Calculated properties

[r2SCAN+rVV10] monoclinic ordered Hg0.5Cd0.5ReO4 in C2/m: electron band mass = 3.20 mₑ
[DFT-r2SCAN] trigonal Cu2Ni2Ca3Sb4 in P-3m1: ⟨ε2^inter⟩ (800–2500 nm) = 13
[DFT-r2SCAN] monoclinic KPbC2O6 in C2/c: bare intraband plasma frequency ħω_p = 2.37 eV, lowest of the three principal unscreened plasma energies = 0.15 eV, lowest bulk plasmon energy = 1.80 eV, onset of interband transitions = 0.93 eV, above-plasmon transparency window width = 0.40 eV, absorptance averaged over the solar spectrum in the opaque limit = 73 %
[r2SCAN+rVV10] triclinic TaTl2KCl8 in P-1: n(K 3p) per atom summed over filled states = 6.0, occupied K 3p band center relative to the valence band maximum = -12.23 eV, n(Tl 6s) per atom summed over filled states = 1.9, occupied Tl 6s band center relative to the valence band maximum = -3.12 eV, n(Tl 6p) per atom summed over filled states = 0.8, n(Ta 5d) per atom summed over filled states = 3.2
[DFT-r2SCAN] orthorhombic Ni2Mg3Tb2 in Cmmm: distance between nearest nickel atoms = 2.50 Å, dNN(Tb–Ni) = 2.77 Å, dNN(Mg–Ni) = 2.84 Å, distance between nearest magnesium atoms = 3.16 Å
[DFT-r2SCAN] monoclinic Au2Pd6Ti in C2/m: worst-axis ρ0λ = 23.0 ×10⁻¹⁶ Ω m²
[DFT-r2SCAN] trigonal NbTiC in P3m1: density of electronic states at εF = 0.56 per eV per atom
[r2SCAN + spin-orbit coupling] SrAlO(BO3) in Pccn: electronic band gap at the r2SCAN+SOC level = 5.37 eV